Simulation summary

When CsBiPdF6 [Cm] is calculated with r²SCAN shifted to the HSE06 gap, the direct absorption edge (α = 1 μm⁻¹) is 3.97 eV, the calculated absorption onset energy minus bandgap is 0.55 eV, the direct absorption edge (α = 10 μm⁻¹) is 6.50 eV, the coefficient of direct absorption for 589 nm light is 0.00 per μm and the ideal solar cell efficiency for a 0.5 μm thick absorber with direct absorption only is 0.2 %.
We ran r²SCAN+rVV10 on Ni2FeTe6 [C2/m, no. 12] and found that its Ni 3d projected DOS at the Fermi level (states/eV per Ni atom) is 0.37, its Fe 3d projected DOS at the Fermi level (states/eV per Fe atom) is 0.68, its Te 5s projected DOS at the Fermi level (states/eV per Te atom) is 0.017 and its Te 5p projected DOS at the Fermi level (states/eV per Te atom) is 0.36.
When SrY2Mg9 [R-3m, no. 166] is calculated with r²SCAN, the average net Bader charge per Sr atom is 1.27 e and the average net Bader charge per Y atom is 1.17 e.
When Y2PdGa [Amm2, no. 38] is calculated with r²SCAN, the Fermi-level density of states is 0.67 per eV per atom.
We ran r²SCAN on Sc4Co3Au [P4/mmm, no. 123] and found that its dNN(Sc–Co) is 2.69 Å and its dNN(Sc–Au) is 2.93 Å.
When La8RuIn2 [C2/m, no. 12] is calculated with r²SCAN, the C_abs/V of a small sphere in water (400–700 nm) is 14 μm²/μm³ and the C_abs/V of a small sphere in water (700–1350 nm) is 4.2 μm²/μm³.
We ran r²SCAN+U on Fe2(TeO3)3 [Pnma] and found that its bulk modulus K is 46 GPa.
When Ba2NpO2N2 [I4/mmm] is calculated with r²SCAN shifted to the HSE06 gap, the n∞ is 2.65, the high-frequency dielectric constant is 7.05, the refractive index n (λ = 589 nm) is 2.69, the long-wavelength refractive-index anisotropy is 0.491, the optical anisotropy Δn (589 nm) is 0.352 and the direct absorption edge (α = 1 μm⁻¹) is 1.55 eV.